{"compound": "AgMg2AlSe4", "space_group": "I-42m", "method": "r2SCAN+rVV10", "mass density [g cm⁻³]": 4.12, "energy above the lowest-energy combination of other phases [meV atom⁻¹]": 10, "cohesive energy [eV/atom]": 3.75}
{"compound": "KZnAlAs2", "space_group": "P3m1", "method": "r2SCAN+rVV10", "mass density [g cm⁻³]": 3.98, "energy above the lowest-energy combination of other phases [meV atom⁻¹]": -17, "cohesive energy [eV/atom]": 3.11}
{"compound": "CuPtO2", "space_group": "Pmmm", "method": "r2SCAN+U", "mass density [g cm⁻³]": 10.10, "energy above the lowest-energy combination of other phases [meV atom⁻¹]": 77, "Fermi-level density of states [per eV per atom]": 0.28}
{"compound": "BaPdF4", "space_group": "I4/mcm", "method": "r2SCAN+rVV10", "mass density [g cm⁻³]": 5.19, "energy above the lowest-energy combination of other phases [meV atom⁻¹]": 11, "cohesive energy [eV/atom]": 4.51, "experiment": "BaPdF4 (KBrF4 type, I4/mcm): density = 5.17 g/cm³ (pycnometry)"}
{"compound": "Sc2TcNi", "space_group": "P4/mmm", "method": "r2SCAN meta-GGA", "mass density [g cm⁻³]": 6.29, "energy above the lowest-energy combination of other phases [meV atom⁻¹]": 62, "cohesive energy [eV/atom]": 5.05, "Fermi-level density of states [per eV per atom]": 0.85}
{"compound": "SbAs", "space_group": "P2_13", "method": "r2SCAN meta-GGA", "mass density [g cm⁻³]": 5.56, "energy above the lowest-energy combination of other phases [meV atom⁻¹]": 33, "cohesive energy [eV/atom]": 2.68, "experiment": "SbAs (allemontite, R-3m): density = 6 g/cm³"}
{"compound": "BeMoOF4", "space_group": "P4/n", "method": "r2SCAN+U+rVV10", "mass density [g cm⁻³]": 4.11}
{"compound": "galena (PbS)", "space_group": "Fm-3m", "method": "r2SCAN+rVV10", "mass density [g cm⁻³]": 7.56, "energy above the lowest-energy combination of other phases [meV atom⁻¹]": -355, "cohesive energy [eV/atom]": 3.74, "experiment": "density = 7.61 g/cm³ (cubic), cohesive energy = 135.9 kcal/mol (NaCl type)"}
{"compound": "Na3IrB", "space_group": "P4/nmm", "method": "r2SCAN meta-GGA", "mass density [g cm⁻³]": 3.55, "energy above the lowest-energy combination of other phases [meV atom⁻¹]": 41, "cohesive energy [eV/atom]": 3.47, "Fermi-level density of states [per eV per atom]": 0.29}
{"compound": "LiPtAl2", "space_group": "Fm-3m", "method": "r2SCAN meta-GGA", "mass density [g cm⁻³]": 7.69, "energy above the lowest-energy combination of other phases [meV atom⁻¹]": -23, "cohesive energy [eV/atom]": 4.50, "Fermi-level density of states [per eV per atom]": 0.23}
{"compound": "KNiF5", "space_group": "Pna2_1", "system": "ISPIN = 1", "method": "r2SCAN meta-GGA", "mass density [g cm⁻³]": 3.24, "cohesive energy [eV/atom]": 3.57}
{"compound": "natrotantite (Na2Ta4O11)", "system": "ISPIN = 1", "method": "r2SCAN+U", "mass density [g cm⁻³]": 7.69, "experiment": "Na2Ta4O11 (natrotantite, R-3c): density = 7.706 g/cm³ (calculated from X-ray cell)"}
{"compound": "Na2Cd3SnO6", "space_group": "P3112", "method": "r2SCAN meta-GGA", "mass density [g cm⁻³]": 6.64, "energy above the lowest-energy combination of other phases [meV atom⁻¹]": 33, "cohesive energy [eV/atom]": 3.70}
{"compound": "CsTaW6SbO24(NO2)", "space_group": "R3", "method": "r2SCAN+U", "mass density [g cm⁻³]": 5.93, "energy above the lowest-energy combination of other phases [meV atom⁻¹]": 39}
{"compound": "TaBi7H2", "space_group": "C2/m", "method": "DFT (PBEsol)", "mass density [g cm⁻³]": 9.93, "energy above the lowest-energy combination of other phases [meV atom⁻¹]": 59, "Fermi-level density of states [per eV per atom]": 0.20}
{"compound": "DyZrSb", "space_group": "I4/mmm", "method": "r2SCAN meta-GGA", "mass density [g cm⁻³]": 8.24, "energy above the lowest-energy combination of other phases [meV atom⁻¹]": -6, "Fermi-level density of states [per eV per atom]": 0.94}
{"compound": "ZrSiO", "space_group": "P4/nmm", "method": "r2SCAN meta-GGA", "mass density [g cm⁻³]": 5.66, "energy above the lowest-energy combination of other phases [meV atom⁻¹]": 260, "cohesive energy [eV/atom]": 6.34, "Fermi-level density of states [per eV per atom]": 0.18}
{"compound": "LiAlW4Si7N16", "space_group": "R-3m", "method": "r2SCAN meta-GGA", "mass density [g cm⁻³]": 6.50, "energy above the lowest-energy combination of other phases [meV atom⁻¹]": 20, "cohesive energy [eV/atom]": 6.16}
{"compound": "Nb3Mo3AlSi", "space_group": "R3", "method": "r2SCAN meta-GGA", "mass density [g cm⁻³]": 8.14, "energy above the lowest-energy combination of other phases [meV atom⁻¹]": 57, "cohesive energy [eV/atom]": 5.91, "Fermi-level density of states [per eV per atom]": 0.64}
{"compound": "KMn3", "space_group": "P6_3/mmc", "method": "r2SCAN meta-GGA", "mass density [g cm⁻³]": 2.95, "energy above the lowest-energy combination of other phases [meV atom⁻¹]": 583, "cohesive energy [eV/atom]": 2.05, "Fermi-level density of states [per eV per atom]": 0.64}
{"compound": "BaY6Si3B6O24F2", "space_group": "P3m1", "method": "r2SCAN meta-GGA", "mass density [g cm⁻³]": 4.48, "energy above the lowest-energy combination of other phases [meV atom⁻¹]": -2, "cohesive energy [eV/atom]": 6.88}
{"compound": "HgF2", "space_group": "P4_2/mnm", "method": "r2SCAN meta-GGA", "mass density [g cm⁻³]": 7.90, "energy above the lowest-energy combination of other phases [meV atom⁻¹]": 49, "cohesive energy [eV/atom]": 2.28, "experiment": "HgF2 (Fm-3m): cohesive energy = 2.25 eV per atom (heats of formation)"}
{"compound": "RbLaIn4I8", "space_group": "P1", "method": "r2SCAN+rVV10", "mass density [g cm⁻³]": 5.10, "energy above the lowest-energy combination of other phases [meV atom⁻¹]": 43, "cohesive energy [eV/atom]": 2.97}
{"compound": "AlB2-type TaB2", "space_group": "P6/mmm", "method": "DFT (PBEsol)", "mass density [g cm⁻³]": 12.42, "energy above the lowest-energy combination of other phases [meV atom⁻¹]": 33, "Fermi-level density of states [per eV per atom]": 0.32, "experiment": "density = 12.38 g/cm³"}